At the r2SCAN+rVV10 level, an isolated AlN(0001) slab of 4 cation planes built from the P6_3mc wurtzite phase (2×2 surface unit cell, area 33 Å², 3 F⁻ added to the positively charged face and an equal number of H⁺ to the negatively charged face) (remark: not checked against measurements) shows an average bond length of 3-fold coordinated N at the negative polar surface of 1.81 Å, an average net Bader charge of N with 3 cation neighbors at the P− surface of -2.36 e, an average M–NH distance for NH bridging 3 metal centers on the P− side of 1.90 Å and a ⟨q_Bader⟩ for NH coordinated by 3 cations on the negative polar face of -1.63 e.

According to r2SCAN+rVV10, a freestanding (110)-oriented film of rocksalt GaN (Fm-3m, 16 cation layers thick) (zero adsorbate coverage) (remark: not checked against measurements) has a ⟨M–N⟩ bond length of 3-coordinated surface N atoms of 1.86 Å and an average Bader charge of surface N_3c of -1.49 e.